Crystal; Space group; System; Theory; Remark; Result; observed
CoAg3Cu2Sn6; P-3m1; -; r2SCAN; -; N(E) within ~0.4 eV of E_F 0.421 states/eV per atom; -
ScTi4TaGa8; C2/m; -3% uniaxial strain along [001], other dimensions held; PBE; -; "N(E) within ~0.4 eV of E_F 0.657 states/eV per atom; energy relative to the unstrained structure 10.10 meV per atom; σ (uniaxial, tension positive) -6.323 GPa"; -
TaW3S7Se; P3m1; +1.5% biaxial strain in the (0001) plane; PBE+D3(BJ); -; "N(E) within ~0.4 eV of E_F 0.177 states/eV per atom; energy relative to the unstrained structure 6.704 meV per atom; average in-plane stress (tensile positive) 4.012 GPa"; -
DyCoSi; Pnma; -; LDA; -; "N(E) within ~0.4 eV of E_F 2.966 states/eV per atom; spin polarisation of the electronic states near the Fermi level -78.59 %; largest local magnetic moment (spin contribution) 4.762 μB"; -
HfV4C3; P63/mmc; -1% uniaxial strain along [0001]; optB88-vdW; -; N(E) within ~0.4 eV of E_F 0.717 states/eV per atom; -
Ag9CuIn2Sn4; Cm; +2% uniaxial strain along [100]; PBEsol; -; "N(E) within ~0.4 eV of E_F 0.290 states/eV per atom; energy relative to the unstrained structure 1.275 meV per atom; σ (uniaxial, tension positive) 0.992 GPa"; -
magnetite (ferroferric oxide); Fd-3m; at 2 GPa; PBEsol; -; "N(E) within ~0.4 eV of E_F 0.498 states/eV per atom; spin polarisation of the electronic states near the Fermi level -63.25 %; largest local magnetic moment (spin contribution) 3.464 μB"; Fe3O4 (Fd-3m) at ambient pressure: ordered moment = 3.82 μB (for Fe, A site, polarized neutron diffraction)
Ti3O; P312; -2% biaxial strain in the (0001) plane; PBEsol; -; "N(E) within ~0.4 eV of E_F 0.614 states/eV per atom; energy relative to the unstrained structure 11.62 meV per atom; average in-plane stress (tensile positive) -7.252 GPa"; -
beta-cobalt; -; -; rSCAN; doubtful; N(E) within ~0.4 eV of E_F 2.134 states/eV per atom; -
ordered Sn0.25Si1.25Ge0.5C; P3m1; +3% biaxial strain in the (10-10) plane; PBE; -; "N(E) within ~0.4 eV of E_F 0.210 states/eV per atom; average in-plane stress (tensile positive) 7.129 GPa"; -
MoReSn2S8; Pmm2; +0.5% uniaxial strain along [001]; rev-vdW-DF2; -; "N(E) within ~0.4 eV of E_F 0.342 states/eV per atom; energy relative to the unstrained structure 0.171 meV per atom; σ (uniaxial, tension positive) 0.564 GPa"; -
NbMoReWS8; Pmm2; +2% biaxial strain in the (010) plane, other dimensions held; LDA; -; "N(E) within ~0.4 eV of E_F 0.337 states/eV per atom; energy relative to the unstrained structure 10.03 meV per atom; average in-plane stress (tensile positive) 4.703 GPa"; -
Ta4WS8; P-3m1; -; r2SCAN; -; N(E) within ~0.4 eV of E_F 0.447 states/eV per atom; -
VSnSe4; P-3m1; spins ferromagnetic; LDA; -; "N(E) within ~0.4 eV of E_F 0.523 states/eV per atom; spin polarisation of the electronic states near the Fermi level 51.57 %; largest local magnetic moment (spin contribution) 1.115 μB"; -
Sn4Pb9Si3; P3m1; -; LDA; -; N(E) within ~0.4 eV of E_F 0.286 states/eV per atom; -
Hf6ZrTaN8; Fmm2; -; PBEsol; -; N(E) within ~0.4 eV of E_F 0.263 states/eV per atom; -
ordered Mo0.5W0.5N; P3m1; -; r2SCAN; -; "N(E) within ~0.4 eV of E_F 0.434 states/eV per atom; energy relative to the P-6m2 ordering with 12% unlike pairs -1.546 meV per atom"; -
Fe2GaO4; Imma; -1% biaxial strain in the (100) plane; PBEsol; doubtful; "N(E) within ~0.4 eV of E_F 0.537 states/eV per atom; spin polarisation of the electronic states near the Fermi level 14.22 %"; -
LiNb2O5; Cmcm; -; LDA; -; N(E) within ~0.4 eV of E_F 0.230 states/eV per atom; -
Mn2CoNiP2; Pmn21; +4.5% biaxial strain in the (001) plane, other dimensions held; PBEsol; -; "N(E) within ~0.4 eV of E_F 0.619 states/eV per atom; spin polarisation of the electronic states near the Fermi level -37.41 %; largest local magnetic moment (spin contribution) 2.651 μB; energy relative to the unstrained structure 55.95 meV per atom; average in-plane stress (tensile positive) 16.73 GPa"; -
Sr2HfFeO6; Fm-3m; spins ferromagnetic; revPBE; doubtful; "N(E) within ~0.4 eV of E_F 0.304 states/eV per atom; spin polarisation of the electronic states near the Fermi level -97.64 %"; -
ordered Hf0.5Ti0.5VSi4; Cm; on the lattice of HfZr2TiSi8; PBEsol; -; N(E) within ~0.4 eV of E_F 0.535 states/eV per atom; -
ordered WGe0.5Si0.5O4; C2/m; -; r2SCAN; -; N(E) within ~0.4 eV of E_F 0.275 states/eV per atom; -
Sn4S2Se3Te3; P3m1; -; PBE+D3(BJ); -; N(E) within ~0.4 eV of E_F 0.315 states/eV per atom; -